DFT results

| Formula | Space group | Case | Theory | Remark | Result |
|---|---|---|---|---|---|
| two-atom system of uncharged Lu and Re in free space | - | lowest-energy electronic solution found, vs. two non-interacting atoms | scalar-relativistic r²SCAN | not checked against measurements | interaction energy (0.9 Å apart) 435.5 eV; interaction energy (1 Å apart) 255.6 eV |
| solid Al2(C12H18N2O2)(Me)4 (C12H18N2O2 has SMILES CC([O-])=CC(C)=NCCN=C(C)C=C(C)[O-]) | - | molecular crystal, space group P-1, 1 formula unit per primitive cell | rev-vdW-DF2 | this method missed its lab check on differences between like compounds; melting and decomposition are ignored; this method overstates metal-organics' vapor pressures, on average over tenfold; a very soft mode may overstate the entropy and pressure; this functional's sublimation energies depend on the pseudopotentials | log10 of the vapor pressure in Pa (150 °C) 0.5; log10 of the vapor pressure in Pa (200 °C) 2.6; log10 of the vapor pressure in Pa (250 °C) 4.2 |
| water-solvated [V(C<sub>6</sub>H<sub>5</sub>O<sub>7</sub>)(H<sub>2</sub>O)<sub>3</sub>] complex | - | octahedral, triplet, ligand bound by 1 alcohol O and 2 carboxyl O, protonated at carboxyl O; ligand, in any protonation state: citrate | ωB97M-V/SMD//B3LYP-D4 with no outer waters | - | HOMO energy -9.416 eV; LUMO energy (may be a diffuse state) 0.057 eV; continuum solvation energy -299.3 kJ/mol; dipole moment 25.15 D |
| reaction Si<sub>3</sub>H<sub>8</sub>* → SiH<sub>3</sub>SiH<sub>2</sub>SiH<sub>2</sub>* + H* on Si-terminated NbSi<sub>2</sub>(10-12) precovered with 7.8 CH<sub>3</sub> per nm² | - | 1.53 nm² surface supercell | harmonic transition-state theory on optB88-vdW//rev-vdW-DF2 | the same calculation in rev-vdW-DF2 missed its lab check on clean surfaces' barriers; the surface itself rearranges; may include a further rebuilding of the surface; getting through the layer probably has a higher barrier | log10 of the reaction probability per collision from the gas (300 °C, if the layer doesn't block it) -2.8 |
| amorphous In-Ga-Zn oxide (In:Ga:Zn = 2:3:1) | - | O atom (neighbours Ga at 1.87 Å (which has 4 O), Zn at 1.89 Å (4 O), In at 2.15 Å (6 O), In at 2.20 Å (6 O); 3.97 Å from the defect) at an O vacancy (charge 0; the missing O was bonded to 1 In and 2 Ga; nearest metals In at 1.3 Å, Ga at 1.8 Å, Ga at 2.4 Å, In at 3.3 Å and Zn at 3.5 Å) | LAK on r²SCAN geometries | such values missed their lab check; a learned potential made the glass; the sign means little, as η is near 1 | quadrupole coupling C_Q of ¹⁷O 1.04 MHz; field-gradient asymmetry η 0.87 |
| lone Ir adatom at a step of Ag(100) whose edge runs along a close-packed row | - | - | r²SCAN+rVV10 | this method missed its lab check on metal adatoms; one such structure, met by chance | adsorption energy from the free atom, once it has entered or rearranged the surface -5.152 eV |
| 2H-aluminum nitride | - | Sc–Y defect pair (Sc<sub>Al</sub>–Y<sub>Al</sub>), charge -1, spin 1/2, about C1 symmetry, nucleus: Al with 4 N at 1.86 to 1.93 Å, 3.04 Å from the atom with the most spin | DD-PBE0 on HSE06 geometries | the isotropic part lacks core polarization | isotropic ²⁷Al hyperfine coupling a 10.6 MHz; axial ²⁷Al hyperfine coupling b (A∥ = a + 2b) 7.06 MHz |
| SiO<sub>2</sub>/GaN stack with interfaces on the polar GaN faces | - | N vacancy with added F (charge 0; 0.2 Å into the GaN from the interface at the Ga face (0001) of GaN; nearest its centre are F at 0.0 Å, Ga at 1.9 Å and Ga at 1.9 Å) in a stack | PBEsol on HSE06 geometries | atoms' shifts narrowly missed their lab check; one small model of the interface | initial-state Ga 2p binding-energy shift caused by the defect (one atom 3.1 Å from the defect's centre) 0.15 eV; initial-state Ga 2p binding-energy shift caused by the defect (one atom 3.3 Å from the defect's centre) 0.15 eV; initial-state Si 2p binding-energy shift caused by the defect (one atom 3.4 Å from the defect's centre) -0.49 eV; initial-state N 1s binding-energy shift caused by the defect (one atom 3.4 Å from the defect's centre, the lower in value of 2 sorts there) 0.15 eV; initial-state N 1s binding-energy shift caused by the defect (one atom 3.4 Å from the defect's centre, the higher in value of 2 sorts there) 0.31 eV; initial-state O 1s binding-energy shift caused by the defect (one atom 3.4 Å from the defect's centre) -0.30 eV |
| Mg/Nb co-substituted Pca2₁ ZrO<sub>2</sub> (Mg on 3.12% of cation sites, Nb on 6.25% of cation sites) | - | fully relaxed, one Zr<sub>29</sub>Nb<sub>2</sub>MgO<sub>64</sub> SQS, uniform shift-across (SA) switching path through Pbcm, O passing through the cation planes | PBEsol | the same calculation in r2SCAN+rVV10 missed its lab check; real films switch at far lower fields | intrinsic coercive field from the path's steepest slope (forward) 13.9 MV/cm; intrinsic coercive field from the path's steepest slope (backward) 14.0 MV/cm |
| amorphous In-Ga-O with In:Ga = 1:2 | - | Ga atom (bonded to 4 O; 3.59 Å from the defect) at interstitial H (charge -1; as H on metal; nearest metals Ga at 1.6 Å, In at 2.5 Å, Ga at 2.7 Å, Ga at 2.8 Å and In at 3.5 Å) | HSE06 on r²SCAN geometries | such values missed their lab check; a learned potential made the glass; usually not the lowest form at this charge; includes a lasting rearrangement of the glass | quadrupole coupling C_Q of ⁷¹Ga -16.1 MHz |
| bixbyite indium oxide | - | In-site Zn (Zn<sub>In</sub>), 6-fold O-coordinated In site, mean distance 2.19 Å, total magnetic moment 2 μB for q = +1 and 1 μB for q = 0 | HISS | the same atoms are lower as another defect | mass-weighted displacement ΔQ between the charge states (+1/0) 3.47 amu^½ Å; largest displacement of an atom between the charge states (+1/0) 0.28 Å |
| rutile titanium dioxide | - | Ti-site Pt (Pt<sub>Ti</sub>), net magnetization 2 μB (q = +2), 1 μB (q = +1) | HISS | the spin is unsure; the carrier changes its orbital on the way; depends on the cell's size; the host also self-traps holes; from an extrapolated curve; such barriers missed their lab check, and real ones can be far lower | classical capture barrier from the configuration-coordinate curves (hole capture at charge +1) 0.01 eV |
| Si2CN4 | Aea2 | Ti on C's site, with chemical potentials relative to the elements of -3.99 eV for Ti and 0 eV for C | r²SCAN with HSE06 band edges | the host itself is unstable; the chemical potentials are unsure; not converged with the cell's size; not checked against measurements | formation energy with Fermi level at valence band top (charge +2) 2.15 eV; formation energy with Fermi level at valence band top (charge +1) 2.16 eV; formation energy with Fermi level at valence band top (charge 0) 3.82 eV; formation energy with Fermi level at valence band top (charge -1) 8.08 eV; formation energy with Fermi level at valence band top (charge -2) 12.48 eV; formation energy with Fermi level in mid gap 3.82 eV |
| trigonal Al<sub>3</sub>Cu<sub>2</sub> | P-3m1, no. 164 | free-standing (11-20) slab, 1.43 nm thick,, 7 atomic layers thick, [0001] transport at 300 K, states projected onto atom-centered spheres | r²SCAN | - | share of the ballistic conductance (layer 1 from the top, Al/Cu) 13.5 %; share of the ballistic conductance (layer 2 from the top, Al/Cu) 13.0 %; share of the ballistic conductance (layer 3 from the top, Al/Cu) 15.6 %; share of the ballistic conductance (layer 4 from the top, Al/Cu) 15.8 % |
| amorphous GeS<sub>2</sub> with one added Co atom | - | net charge 0, mean of the cells | HSE06 on r²SCAN geometries | not checked against measurements; a learned potential made the glass; charge or spin leaves the guest in some cells; an electronic state is unsure; the guest binds to a flaw of the glass in some cells | barrier to migrate 10 Å from its lowest site 1.64 eV |
| cubic trimolybdenum silicide | Pm-3n, no. 223 | gallium impurity atoms dissolved, chemical potentials bounded by the elemental phases or spontaneous vacancy formation, competing compounds not considered | r²SCAN | this method missed its lab check; this route is in doubt | equilibrium activation energy of diffusion by Mo vacancies, from its most stable site (Mo-rich) 6.60 eV; equilibrium activation energy of diffusion by Mo vacancies, from its most stable site (Si-rich) 4.40 eV |
| W impurity replacing Hf at the 180° DW on (100) in the polar o-phase (Pca2_1) of HfO<sub>2</sub> | - | tetragonal order retained and polar layers in registry across the DW, defect charge +2, site (0, 0, 0) of the nonpolar reference cell, 1 defect/51 Å² of DW | r²SCAN on r²SCAN+rVV10 geometries | not checked against measurements; the fixed cell favours places midway through a step; uncorrected for its images' field, which can attract the wall | binding energy to the wall (positive if they attract) 0.110 eV |
| PbTiO<sub>3</sub> perovskite | - | (111) film at 0% biaxial strain, monoclinic Cm, pseudocubic axes named in order a ≤ b ≤ c | PBEsol on r²SCAN+rVV10 geometries | not checked against measurements | mean Born effective charge of O along a -3.34 e; mean Born effective charge of O along b -3.34 e; mean Born effective charge of O along c -3.02 e |
| amorphous LaAlO<sub>3</sub> with one added Ti atom | - | ground-state site in each structural model, averaged over models | PBEsol on r²SCAN geometries | not checked against measurements; a learned potential made the glass | transition level above valence band (+4/+3) 2.50 eV; transition level above valence band (+3/+2) 3.03 eV |
| an O vacancy with added 2 H near the interface of HfO2 on GaN(0001) | - | 0.8 Å into the amorphous HfO2 from interface 1, the Ga face, (0001), of GaN against HfO2 | HISS | one site in one model; one charge is only metastable; the passivant doesn't stay bonded at the defect; the same calculation in HSE06 missed its lab check | transition level above valence band of GaN (+2/+1) 5.24 eV |
| cubic yttrium oxide | Ia-3, no. 206 | Al–Ge defect pair (Al<sub>Y</sub>–Ge<sub>Y</sub>), charge 0, spin 1/2, on the Y site with 6 O at a mean 2.28 Å and the Y site with 6 O at a mean 2.28 Å, about C1 symmetry, nucleus: Y with 6 O at 2.25 to 2.37 Å, 3.79 Å from the atom with the most spin | DD-PBE0 on HSE06 geometries | this charge is never the stable one; the isotropic part lacks core polarization | isotropic ⁸⁹Y hyperfine coupling a -6.99 MHz; axial ⁸⁹Y hyperfine coupling b (A∥ = a + 2b) -0.78 MHz |
| 4H-SiC | P63mc | Mg on Si's site next to S on C's site, 4H polytype, charge +1, spin 1/2, on the quasi-cubic site of C and the quasi-cubic site of Si, about C1 symmetry, nucleus: Si with 4 C at 1.85 to 1.90 Å, 1.85 Å from the atom with the most spin | HSE06 | - | net spin on the atom (in its Voronoi cell) 0.000 electrons; net s spin on the atom (in its PAW sphere) -0.003 electrons; net p spin on the atom (in its PAW sphere) -0.007 electrons; net d spin on the atom (in its PAW sphere) 0.008 electrons |
| Mg diffusion along the Cu Σ5(001) twist GB (fcc) | - | - | PBEsol | the same calculation in r2SCAN missed its lab check; may depend on the cell's width | activation energy including any defect formation (along [310]) 0.88 eV; activation energy including any defect formation (along [-130]) 1.12 eV; activation energy in the easiest direction minus the bulk's -1.00 eV; activation energy in the easiest direction minus the bulk's, plus the segregation energy -1.49 eV |
| HF<sub>2</sub>⁻-mediated Ge–O bond scission in the GeO<sub>2</sub> model cluster Ge(OH)<sub>3</sub>-OGe(OH)<sub>3</sub> in water | - | +1 explicit H2O, [etchant] = 1 M, associative route | ωB97M-V/SMD//B3LYP-D4 | this method missed its lab check; with so few waters the separated reactants lie too high, so the etchant seems too reactive | Gibbs energy of the reactant complex relative to the separated reactants (25 °C) -3.8 kJ/mol; Gibbs energy of the first transition state relative to the separated reactants (Ge-F forms, 25 °C) 11.3 kJ/mol; Gibbs energy of the first intermediate relative to the separated reactants (adduct, 25 °C) 0.9 kJ/mol; Gibbs energy of the second intermediate relative to the separated reactants (adduct, 25 °C) 8.2 kJ/mol; Gibbs energy of the third transition state relative to the separated reactants (Ge-O breaks, 25 °C) 18.0 kJ/mol; Gibbs energy of the product complex relative to the separated reactants (25 °C) -27.1 kJ/mol |
| amorphous Ga-Zn-O with Ga:Zn = 5:1 | - | Zn atom (neighbours O at 1.89, 2.09 and 2.11 Å; H at 1.67 Å; nearest metal Ga at 2.70 Å; 1.67 Å from the defect) at an O vacancy holding one H (charge -1; as H on metal; the missing O was bonded to 2 Ga and 1 Zn; nearest metals Ga at 1.4 Å, Ga at 1.8 Å, Zn at 2.8 Å, Ga at 3.2 Å and Ga at 3.3 Å) | r²SCAN ΔSCF | not checked against measurements; a learned potential made the glass; metals trap two of the electrons; without the cell's charged background, about 0.2 eV higher per unit of positive charge | core-level Zn 2p binding-energy shift (relative to its element's mean in the defect-free film) 0.18 eV |
| first intermediate of oxidative wet etching of ZnTe by Br<sub>2</sub>, modelled as aqueous oxidation of the Zn-Te bond of the cluster Zn(OH)(H<sub>2</sub>O)<sub>2</sub>-TeH | - | 3 further explicit waters, etchant at 1 mol/L, multistep oxidation; at this point: with the bond whole and no new group other than water on the metal | ωB97M-V/SMD//B3LYP-D4 | - | Zn-Te Wiberg bond order (bond to the leaving group) 0.29; intrinsic atomic orbital charge on the central Zn 1.48 e; intrinsic atomic orbital charge on the leaving Te 0.26 e |
| reaction Ru(PhEt)(chd)* → Ru(PhEt)* + chd* on Ru(10-15) precovered with 5.9 O per nm² | - | 1.69 nm² cell, PhEt: ethylbenzene, chd: 1,3-cyclohexadiene | rev-vdW-DF2 | this method missed its lab check on clean surfaces' barriers; a bond is so stretched that an adsorbate may be little more than its pieces; the layer rearranges into a higher form than its reference, and a lower one may exist; the barrier may be far too high, as the path may not begin at the reactant's lowest pose; the search may have missed a lower arrangement of the layer; only an estimate, as no saddle converged | activation barrier from the adsorbed reactant 0.87 eV |
| bare m-HfO<sub>2</sub>(-111) surface | - | N atom (bonded to 2 N, and to Hf of the surface) of intact adsorbed benzotriazole, coverage 0.76 × 10¹⁴ cm⁻² | r²SCAN ΔSCF on r²SCAN+rVV10 geometries | its lab check passed, but had no case like this; at best metastable, as a reacted form is lower; less sure, as electrons probably drifted into a level that the hole pulls down | core-level N 1s binding energy (from the vacuum level of the adsorbate-free surface, calibrated to one measured line) 407.06 eV |
| the gas-phase oxidative addition TaHCp2 + HF → TaH2Cp2F | - | - | transition-state theory with Eckart tunneling on PBE0-D3(BJ)//ωB97X-D3(BJ) | the same calculation in ωB97M-V missed its lab check on rates; needs a change of spin, so may be far slower; overstated, as the saddle lies below the reactants; may be far slower at low pressure; a path in another spin may be far faster; strong spin-orbit coupling is left out | log10 of the rate constant in cm³ molecule⁻¹ s⁻¹ (100 °C, singlet path, high-pressure limit) -11.8; log10 of the rate constant in cm³ molecule⁻¹ s⁻¹ (200 °C, singlet path, high-pressure limit) -12.2; log10 of the rate constant in cm³ molecule⁻¹ s⁻¹ (300 °C, singlet path, high-pressure limit) -12.5; log10 of the rate constant in cm³ molecule⁻¹ s⁻¹ (400 °C, singlet path, high-pressure limit) -12.6 |
| loss of one F atom from adsorbed MoOF<sub>4</sub> to the Mo(110) surface, leaving MoOF<sub>3</sub>* and F*, at a CO precoverage of 10.7 per nm² | - | 1.12 nm² surface supercell | RPBE//rev-vdW-DF2 | any barrier to entering the layer is left out | energy of the transition state relative to the gas-phase reactant 1.44 eV |
| initially bare Nb(110), after adsorbing 6.5 Br per nm² | - | reaction 1/2 Br2(g) → Br(surface), 0.92 nm² cell | RPBE//r²SCAN+rVV10 | r2SCAN+rVV10 missed its lab check | mean reaction energy (from zero up to this coverage) -2.56 eV; mean reaction energy (from 4.3 per nm² up to this coverage) -2.33 eV |
| amorphous Si3N4 with 4.3 NH2 and 4.3 NH per nm² | - | etch step (*N)2(*NH)Si(NH2) + HF(g) + H2O(g) → (*N)2(*NH)SiF + H2O(g) + NH3(g) (HF replacing NH2, with H2O as the proton's relay), at the Si that starts bonded to N at 1.71, N at 1.71, N at 1.81 and N at 1.85 Å, whose 1.71 Å bond breaks, 1.16 nm² cell | HSE06-D3(BJ)//r²SCAN+rVV10 | not checked against measurements; one patch of a glass that a learned potential made; one site of one small amorphous model; the surface is metastable, as it has a lower form | co-adsorption energy of both molecules before reaction (negative if bound) -1.69 eV |